Pt<sub>5</sub>Zn (space group C2/m) by r2SCAN → L* 87, CIELAB a* 1, CIELAB b* (+ yellow, − blue) 5, CIELAB chroma 5